First-principles data

Formula & Space group & Functional & Result \\
\hline
Ta$_2$RuCu & P4mm, tetragonal & PBEsol & resistivity times mean free path, ρλ (in the basal plane) 13.10 10⁻¹⁶ Ω m²; resistivity times mean free path, ρλ (along c) 17.38 10⁻¹⁶ Ω m² \\
hexagonal close-packed elemental ruthenium & - & PBEsol & resistivity times mean free path, ρλ (in the basal plane) 5.117 10⁻¹⁶ Ω m²; resistivity times mean free path, ρλ (along c) 3.852 10⁻¹⁶ Ω m² \\
ordered Hf$_{0.5}$Zr$_{0.5}$N & R3m, rhombohedral & PBEsol & resistivity times mean free path, ρλ (in the basal plane) 12.63 10⁻¹⁶ Ω m²; resistivity times mean free path, ρλ (along c) 12.59 10⁻¹⁶ Ω m² \\
alpha-titanium & - & PBEsol & resistivity times mean free path, ρλ (in the basal plane) 12.39 10⁻¹⁶ Ω m²; resistivity times mean free path, ρλ (along c) 9.847 10⁻¹⁶ Ω m² \\
TiNbGe$_2$ & R$\bar{3}$m, rhombohedral & PBEsol & resistivity times mean free path, ρλ (in the basal plane) 12.50 10⁻¹⁶ Ω m²; resistivity times mean free path, ρλ (along c) 16.27 10⁻¹⁶ Ω m² \\
CuSe (cupric selenide) & P4/nmm, tetragonal & rev-vdW-DF2 & resistivity times mean free path, ρλ (in the basal plane) 10.06 10⁻¹⁶ Ω m²; resistivity times mean free path, ρλ (along c) 11.98 10⁻¹⁶ Ω m² \\
sudburyite (palladium monoantimonide) & P6$_3$/mmc, hexagonal & PBE & resistivity times mean free path, ρλ (in the basal plane) 10.06 10⁻¹⁶ Ω m²; resistivity times mean free path, ρλ (along c) 10.78 10⁻¹⁶ Ω m² \\
CaCuS$_2$ & P4/mmm, tetragonal & PBE & resistivity times mean free path, ρλ (in the basal plane) 13.98 10⁻¹⁶ Ω m² \\
TiMoGe & P3m1, trigonal & PBEsol & resistivity times mean free path, ρλ (in the basal plane) 16.33 10⁻¹⁶ Ω m²; resistivity times mean free path, ρλ (along c) 17.80 10⁻¹⁶ Ω m² \\
PtCoSi$_2$ & P4/mmm, tetragonal & PBEsol & resistivity times mean free path, ρλ (in the basal plane) 6.808 10⁻¹⁶ Ω m²; resistivity times mean free path, ρλ (along c) 7.392 10⁻¹⁶ Ω m² \\
Ru$_3$Ir & R$\bar{3}$m, rhombohedral & PBEsol & resistivity times mean free path, ρλ (in the basal plane) 3.736 10⁻¹⁶ Ω m²; resistivity times mean free path, ρλ (along c) 4.568 10⁻¹⁶ Ω m² \\
VWCN & P3m1, trigonal & PBEsol & resistivity times mean free path, ρλ (in the basal plane) 30.90 10⁻¹⁶ Ω m²; resistivity times mean free path, ρλ (along c) 34.82 10⁻¹⁶ Ω m² \\
RuCu & P-6m2 & PBEsol & resistivity times mean free path, ρλ (in the basal plane) 4.136 10⁻¹⁶ Ω m²; resistivity times mean free path, ρλ (along c) 5.863 10⁻¹⁶ Ω m² \\
beta-tin elemental silicon & - & optB88-vdW & resistivity times mean free path, ρλ (in the basal plane) 6.381 10⁻¹⁶ Ω m²; resistivity times mean free path, ρλ (along c) 6.385 10⁻¹⁶ Ω m² \\
D022 NbGa$_3$ & - & PBE & resistivity times mean free path, ρλ (in the basal plane) 57.66 10⁻¹⁶ Ω m² \\
δ-WN & P-6m2 & PBEsol & resistivity times mean free path, ρλ (in the basal plane) 5.406 10⁻¹⁶ Ω m²; resistivity times mean free path, ρλ (along c) 4.828 10⁻¹⁶ Ω m² \\